Calculations on YPtZn [P-62m] with DFT (r2SCAN) yield a states at the Fermi level of 0.77 per eV per atom.
Calculations on GeWF₆ [R3̄, rhombohedral] with r2SCAN+U shifted to the HSE06 gap yield a refractive index at 589 nm (across c) of 1.77 and a refractive index at 589 nm (along c) of 1.80.